{"compound": "pair of bare Cu(111) and, as its reference, amorphous SiO2 with 4.1 OH/nm²", "system": "initial uptake of trichloro(cyclopentadienyl)hafnium after the inhibitor aniline (100 Pa; a layer with a one-molecule gap in each cell wherever it stays), precursor at 10 Pa", "method": "transition-state theory on rev-vdW-DF2//r2SCAN+rVV10 (no better than guessing on published processes)", "remark": "this method missed its lab check on sticking probabilities; first steps on ideal surfaces, not a film's selectivity; one patch of a glass that a learned potential made; the limits are for a further step that takes 1 s or no time; the slab has a lower form; this approach missed its lab check on selectivity; uptake on Cu(111) may be too low; uptake on SiO2 may be too low", "lower limit of log_10[R_uptake(Cu(111))/R_uptake(SiO2)] at 150 °C": -7.4, "lower limit of log_10[R_uptake(Cu(111))/R_uptake(SiO2)] at 250 °C": -8.1, "lower limit of log_10[R_uptake(Cu(111))/R_uptake(SiO2)] at 350 °C": -8.6, "upper limit of log10 of the uptake rate on Cu(111) over that on SiO2 at 150 °C": 2.1, "upper limit of log10 of the uptake rate on Cu(111) over that on SiO2 at 250 °C": 2.4, "upper limit of log10 of the uptake rate on Cu(111) over that on SiO2 at 350 °C": 2.3}